The (11-20) surface of YIrH6 (space group R-3m) was studied in r2SCAN meta-GGA, where its ionisation energy equals 6.1 eV.
RhLi$_4$H$_5$ (space group #87) was studied in r2SCAN meta-GGA, where its shear elastic modulus equals 39 GPa and its Young's modulus equals 92 GPa.